Simulation summary

| Compound | Symmetry | Case | Method | Remark | Result | experiment |
|---|---|---|---|---|---|---|
| PbGeO2 | Cmc21 | - | PBEsol | - | average electron effective mass 0.31 m₀ | - |
| NiAg2Al5 | Pmm2 | +1.2% biaxial strain in the (001) plane | PBEsol | - | longest center-to-vertex distance in the Ag coordination polyhedron 3.024 angstrom; strain perpendicular to the (001) plane -1.139 % | - |
| ZrSi3O8 | #115 | - | PBEsol | - | average electron effective mass 0.73 m₀ | - |
| LiBiSn2O6 | R3 | - | PBEsol | - | average electron effective mass 0.96 m₀ | - |
| In6Te7 | #11 | - | PET-OMAD-S (machine-learned potential) | - | frequency of the lowest Γ-point optical mode (negative values denote imaginary frequencies) 18.82 cm^-1 | - |
| AuAg | #221 | - | PET-OMAD-S (machine-learned potential) | - | heat of formation 0.0 eV per atom | Ag0.5Au0.5 (alloy, Fm-3m): formation enthalpy -0.95 kcal/mol, or -0.0412 eV/atom (solid solution) |
| ordered Sc0.5Ga0.5N | #166 | +1% (0001) biaxial strain, out-of-plane dimension fixed | PBE | without LO-TO splitting | highest phonon wavenumber at q = 0 (without LO–TO splitting) 604 cm^-1 | - |
| SnPtTe4 | P2/m | - | LDA | - | density of electronic states g(E) within roughly 0.2 eV on either side of the Fermi level 0.393 states/eV per atom | - |
| BiSbSeTe2 | C2/m | - | r2SCAN+D3(BJ) | - | mh* (harmonic average over directions) 0.128 m₀ | - |
| NbW2ReS8 | Pmm2 | -0.8% uniaxial strain along [001] | rev-vdW-DF2 | - | longest center-to-vertex distance in the Re coordination polyhedron 2.405 angstrom; average transverse strain 0.147 % | - |
| SnSiO4 | Cmmm | +1% uniaxial strain along [100] | PBE+D3 | - | strain energy 1.227 meV/atom; uniaxial stress (tension positive) 3.737 GPa | - |
| L21 VCo2Si | - | - | LDA | - | density of electronic states g(E) within roughly 0.2 eV on either side of the Fermi level 0.987 states/eV per atom; Fermi-surface average of vF 1.883 10⁵ m/s; spin polarization ratio near the Fermi energy 32.42 %; largest single-site spin moment (m_max) 1.012 μB | - |
| SrAl2ZrO6 | P-3m1 | - | MACE-MPA-0 (machine-learned potential) | without LO-TO splitting | highest phonon wavenumber at q = 0 (without LO–TO splitting) 915 cm^-1 | - |
| BaPbZr2O6 | Amm2 | +1.2% biaxial strain in the (001) plane | PBEsol | - | strain energy 3.703 meV/atom; average in-plane stress (tensile positive) 3.473 GPa | - |
| ordered KTa0.5Nb0.5O3 | #123 | under +2.4% shear between [100] and [001] | PBEsol | without LO-TO splitting | highest phonon wavenumber at q = 0 (without LO–TO splitting) 819 cm^-1 | - |
| Pd2CuAl | #187 | at p = 4 GPa | PBEsol | - | V/N 14 A^3/atom | - |